{"compound": "Ca2N", "space_group": "R-3m", "system": "(11-20) surface plane, 3.6 Å film", "method": "DFT-PBEsol", "surface energy [J/m²]": 0.7}
{"compound": "GeSiO4", "space_group": "Cmmm", "system": "(100) surface, 12.3 Å film", "method": "rigid-ion Morse (force field)", "surface energy [J/m²]": 2.0}
{"compound": "GaAlSe3", "space_group": "Cc", "system": "(010) surface plane, 10.3 Å film", "method": "PET-OMat-S (machine-learned potential)", "surface energy [J/m²]": 0.3}
{"compound": "ScGaN2", "space_group": "Fd-3m", "system": "(001) surface, 10.9 Å film", "method": "PET-OMAD-S (machine-learned potential)", "surface energy [J/m²]": 1.0}
{"compound": "polar orthorhombic ZrO2", "system": "(100) surface plane, 7.9 Å film", "method": "DFT-PBE", "remark": "doubtful: it includes the strain energy of another functional's geometry", "surface energy [J/m²]": 1.1, "measured": "ZrO2 (monoclinic, P21/c): mean surface energy 2.9 J/m² (surface enthalpy, hydrated surface, averaged over facets, calorimetry on nanoparticles)"}
{"compound": "ScRuGe", "space_group": "P-62m", "system": "(10-10) surface, 11.9 Å film", "method": "DFT-PBEsol", "remark": "doubtful: it includes the strain energy of another functional's geometry", "surface energy [J/m²]": 2.2}
{"compound": "Cd2Zn2S3Te", "space_group": "P3m1", "system": "(11-20) surface, 6.1 Å film", "method": "PET-OMAD-S+D3(BJ) (machine-learned potential)", "surface energy [J/m²]": 0.5}
{"compound": "gamma-P3N5", "system": "(100) surface plane, 5.2 Å film", "method": "PBE+D4", "surface energy [J/m²]": 2.3}
{"compound": "FeB-type TiSi", "space_group": "Pnma", "system": "(100) surface, 16.3 Å film", "method": "PET-MAD-S 1.6 (machine-learned potential)", "surface energy [J/m²]": 2.7}
{"compound": "EuZn2PAs", "space_group": "P3m1", "system": "(11-20) surface plane, 8.2 Å film", "method": "SevenNet-l3i5 (machine-learned potential)", "surface energy [J/m²]": 0.6}
{"compound": "NbWCN", "space_group": "P3m1", "system": "(11-20) surface plane, 8.7 Å film", "method": "DFT-r2SCAN", "surface energy [J/m²]": 3.5}
{"compound": "Na2ClBr", "space_group": "R-3m", "system": "(11-20) surface plane, 15.9 Å film", "method": "DFT (LDA)", "surface energy [J/m²]": 0.4}
{"compound": "melilite-type La2Si3N4O3", "system": "(100) surface plane, 3.9 Å film", "method": "DFT-r2SCAN", "remark": "doubtful: it includes the strain energy of another functional's geometry", "surface energy [J/m²]": 1.7}
{"compound": "BaPSe3", "space_group": "P21/c", "system": "(010) surface, 16.3 Å film", "method": "PBE+D3", "remark": "doubtful: it includes the strain energy of another functional's geometry", "surface energy [J/m²]": 0.5}
{"compound": "beta-Sn3N4", "space_group": "P63/m", "system": "(0001) surface, 5.2 Å film", "method": "r2SCAN+D3(BJ)+SOC", "remark": "doubtful: it includes the strain energy of another functional's geometry", "surface energy [J/m²]": 2.0}
{"compound": "PdAg3", "space_group": "P-6m2", "system": "(11-20) surface, 5.6 Å film", "method": "DFT-PBEsol", "surface energy [J/m²]": 1.4}